First-principles data

r2SCAN+rVV10 gives bis(ethylcyclopentadienyl)ruthenium adsorbed on a full inhibitor layer of C6H6 (bound by C6H6 → C6H6*; 2.5 per nm²) on bare Ru(0001) surface (simulation cell cross-section 1.57 nm²) a shortest H···H distance between the molecule and an inhibitor of 2.15 Å, a precursor Ru height above the top non-hydrogen atom of the undisturbed layer of 3.9 Å and a Bader net charge of the adsorbate of -0.01 e.
rev-vdW-DF2 gives an ordered monolayer of the thiol C2H6S (R-SH → RS* + ½ H2, R = ethyl) on pristine W(110) (3.54 molecules/nm², 1 per cell) an average number of bonds to the surface of 3 per molecule and a mean bond length between adsorbate S and surface W of 2.45 Å.
HSE06 hybrid DFT gives lithium on the zirconium site (LiZr) in monoclinic zirconium dioxide (total magnetization (μB): 1 for q = -2, 0 for q = -3) (remark: one charge is never the lowest (negative U); from an extrapolated curve; such values missed their lab check) a Franck–Condon shift dFC in charge state -2, from the geometry of charge state -3 of 1.25 eV and a Huang–Rhys S of the final charge state -2 after a vertical transition at the geometry of charge state -3 of 28.
DFT (PBEsol) predicts that the coincidence interface of Ru(0001) with Ti-terminated TiN(111) (surface cell ratio 16:13, misorientation 13.9°, ε1 = 0.3% and ε2 = 0.3% in TiN) (remark: not checked against measurements; an idealized interface) has a work of separation for cohesive failure in the Ru, leaving its interfacial layer bonded to the other side of 5.46 J m⁻².
transition-state theory on optB88-vdW//r2SCAN+rVV10 gives tetrakis(dimethylamido)molybdenum adsorbed on a full inhibitor layer of (dimethylamino)trimethylsilane (bound by SiMe3(NMe2) + H* → SiC3H9* + C2H7N; 2.7 per nm²) on OH-terminated amorphous Al2O3 (7.2 OH nm⁻²) (at a gas pressure of 10 Pa, in a 1.11 nm² simulation cell) (remark: not checked against measurements; one patch of a glass that a learned potential made; the slab has a lower form; with estimated vibrations) a base-10 logarithm of the equilibrium fractional coverage of the intact adsorbate at 250 °C, without reactions of -6.5.
r2SCAN+rVV10+SOC predicts that a single titanium atom adsorbed on a suspended InSe monolayer (remark: such values missed their lab check) has a (-/0) defect level above the top of the valence band of 2.12 eV, a (-/0) defect level below the bottom of the conduction band of -0.07 eV and an ε(0/-1) − E_vac of -4.12 eV.
DD-PBE0 gives O interstitial in an amorphous In-Zn mixed oxide (In:Zn = 5:1 by moles of metal) (at a site where it rests at charge 0 as a peroxide ion, with O bonded to In at 2.13 Å, In at 2.21 Å, and O bonded to In at 2.14 Å, In at 2.33 Å, In at 2.63 Å, Fermi level at the conduction band minimum, against ½O2) (remark: a learned potential made the glass; not checked against measurements, and a related check on crystals missed; a single hole may be bound too weakly; one site in one model) a ΔEf (charge -1) of 0.78 eV.
HSE06 hybrid DFT predicts that a regular Si-Si bond with added 2 H near the interface of SiO2 on Si(001) (model 2) (1.9 Å into the Si from interface 1) (remark: one site in one model; shallow levels aren't counted; the defect moves or rebonds away from this site) has a q for all EF within the Si band gap of 0.00 e.
HSE06-D3(BJ) on r2SCAN+rVV10 geometries predicts that one He atom on free-standing monolayer 1H-MoS2 with two neighbouring S vacancies in the upper face (remark: r2SCAN+rVV10 missed its lab check on the few such cases measured) has an adsorption energy (in its physisorption well on the upper side, negative if bound) of -0.033 eV.
optB88-vdW//rev-vdW-DF2 predicts that the CH2CHCCH2* + O* → CH2CCHCH* + OH* step on the (111) surface of Ir (remark: the same calculation in rev-vdW-DF2 missed its lab check) has an activation barrier with respect to the separately adsorbed reactants of 1.47 eV.
rev-vdW-DF2 with spin-orbit coupling gives an α-In2Se3 homobilayer in the AbBcA BaCcB configuration with both tetrahedrally coordinated sides at the outer surfaces (+2% in-plane biaxial strain, sites labeled bottom to top, uppercase for anions and lowercase for cations) (remark: not checked against measurements) a VBM relative to the vacuum level above (at 0.42 of the way from Γ to K) of -5.213 eV, a wavefunction weight on layer 1 from the bottom at the valence band edge Ev of 51 %, a wavefunction weight on layer 2 from the bottom at the valence band edge Ev of 49 %, a vacuum-aligned CBM at the Gamma point (top-side vacuum reference) of -4.948 eV, a layer-resolved CBM weight (layer 1, numbered bottom to top) of 49 % and a layer-resolved CBM weight (layer 2, numbered bottom to top) of 51 %.
HSE06+D3(BJ)//r2SCAN+rVV10 gives a 2-atom Sb cluster on α-cristobalite SiO2(101) with 4.9 single silanols per nm² (unreacted with the surface) (remark: the same calculation in r2SCAN+rVV10 missed its lab check) an energy of the heaped or upright form less the flat-lying form of 0.11 eV.
PBE0-D3(BJ) gives the gas-phase reaction ZnCl(NHMe) → ZnCl + NHMe (remark: not checked against measurements) an enthalpy of bond dissociation at 298 K of 288.6 kJ/mol and a reaction entropy at a temperature of 298 K and a pressure of 1 bar of 150 J/(mol K).
r2SCAN+rVV10 gives a 2-atom niobium nucleus on the surface of monolayer WSe2 (without surface reaction) (remark: this method missed its lab check) an energy of the heaped or upright form less the flat-lying form of 0.43 eV.
r2SCAN meta-GGA gives an O atom (bonded to 1 In, 2 Ga and 1 Zn; 3.02 Å from the defect) at interstitial H (charge -1; as a hydroxyl; nearest metals Zn at 2.4 Å, Ga at 2.5 Å, Zn at 2.6 Å, Ga at 2.7 Å and Zn at 2.7 Å) in amorphous InGaZnO_x (In/Ga/Zn molar ratio 1/2/1) (remark: such values missed their lab check; a learned potential made the glass; it may ionize in a larger cell; metals trap two of the electrons, and in HSE06 such forms are almost never as stable as charge +1) a C_Q(¹⁷O) of -0.43 MHz and a quadrupole asymmetry parameter η of 0.57.
PBE0-D3(BJ)//ωB97X-D3(BJ) predicts that the gas-phase dissociative ionization e⁻ + NiCl2(NMe3) → NiCl2⁺ + NMe3 + 2 e⁻ (remark: not checked against measurements; a ground state's spin is unsure) has a thermodynamic threshold energy at 0 K of 12.62 eV.
r2SCAN on HSE06 geometries gives the nitrogen-silicon pair (NO–SiHf) in monoclinic hafnia (P21/c, no. 14) (charge 0, spin 1/2, on the O site with 4 Hf at a mean 2.20 Å, about C1 symmetry, nucleus: N with 1 Si at 1.77 Å and 3 Hf at 2.38 to 2.78 Å, part of the defect and with the most spin) (remark: this charge is never the stable one) a ¹⁴N nuclear quadrupole coupling constant of 4.62 MHz and a net unpaired spin inside the atomic Voronoi polyhedron of 0.751 electrons.
r2SCAN+rVV10//rev-vdW-DF2 predicts that the reaction Rh(C2H4)2(Cp)* → Rh(cyclo[CCHCHCHCH])(C2H4)2* + H* on Rh(111) (remark: the same calculation in rev-vdW-DF2 missed its lab check; the slab's lower magnetic state isn't used) has an energy barrier for the surface reaction from the adsorbed initial state of 0.61 eV and a transition-state energy relative to the gas-phase reactant of -1.17 eV.
r2SCAN meta-GGA predicts that an extra Mo atom in organosilicate glass (SiCOH) with one methyl group to three Si (charge state q = 0, lowest-energy site per supercell, averaged over supercells) (remark: this method missed its lab check; the glass is a bond-switching model) has a first-neighbour distance of the Mo atom of 1.72 Å.
r2SCAN meta-GGA gives an In atom (neighbours O at 2.10, 2.12, 2.15, 2.23 and 2.36 Å; nearest metal Ga at 3.05 Å; 2.17 Å from the defect) with the most spin in its sphere at an O vacancy (charge +1; the missing O was bonded to 3 In and 1 Ga; nearest metals In at 2.1 Å, In at 2.2 Å, In at 2.3 Å, Ga at 2.3 Å and Ga at 3.3 Å) in glassy InGaZnO4 (remark: a learned potential made the glass; it may ionize in a larger cell; this form is never the stable one in HSE06) a site-projected s spin magnetisation (PAW sphere) of 0.060 electrons, a p-projected spin density integrated over the atomic PAW sphere of 0.039 electrons and a d spin density integrated over the atom's PAW sphere of 0.007 electrons.
r2SCAN meta-GGA predicts that a Ga atom (neighbours O at 1.85, 1.87, 1.89, 1.97 and 2.12 Å; nearest metal Ga at 3.00 Å; 4.21 Å from the defect) at an O vacancy holding one H (charge 0; as H on metal; the missing O was bonded to 2 Ga; nearest metals Ga at 1.2 Å, Ga at 2.2 Å, Ga at 3.2 Å, Ga at 3.5 Å and Ga at 3.5 Å) in amorphous Ga2O3 (remark: a learned potential made the glass; this form is never the stable one in HSE06) has a site-projected s spin magnetisation (PAW sphere) of 0.001 electrons, a p-projected spin density integrated over the atomic PAW sphere of 0.001 electrons and a d spin density integrated over the atom's PAW sphere of 0.001 electrons.
r2SCAN with HSE06 band edges predicts that Sb on Cd's site in zinc-blende CdS (F-43m) has a (+/2+) defect level above the top of the valence band of 0.46 eV and a (+/2+) defect level below the bottom of the conduction band of 1.65 eV.
r2SCAN+rVV10 gives single Sn atom on freestanding GaSe monolayer with one Se vacancy in the top Se layer (at the highest point of the minimum-energy path through the sheet) an atom height above the monolayer mid-plane of -0.88 Å, a Bader effective charge of Sn, positive for electron loss of 0.52 e, a Hirshfeld moment on Sn of 0.00 μ_B, a N↑ − N↓ of 0 μ_B, a closest Sn–Se distance of 2.62 Å and a closest Sn–Ga distance of 2.67 Å.
HSE06 on r2SCAN+rVV10 geometries gives polar orthorhombic (Pca21) HfO2 with Sc on 18.8% of the cation sites and compensating vacancies on 4.69% of the O sites (stress-free, one quasi-random Hf26Sc6O61 cell, lowest unconstrained path found for polarization reversal in 32 formula units) (remark: not checked against measurements; the polar phase is strongly distorted; a more distorted form of the stress-free polar phase is lower) a ΔEsw (switching barrier) of 45.0 meV per formula unit.